## amorphous InGaZnO4 of low density (5.53 g/cm³), O atom (bonded to 1 In, 1 Ga and 1 Zn; 3.67 Å from the defect) at interstitial H (charge -1; as H on metal; nearest metals Zn at 1.7 Å, In at 1.9 Å, Zn at 2.9 Å, In at 2.9 Å and In at 3.4 Å)
LAK on r²SCAN geometries results
remark: such values missed their lab check; a learned potential made the glass; usually not the lowest form at this charge
¹⁷O C_Q: 3.69 MHz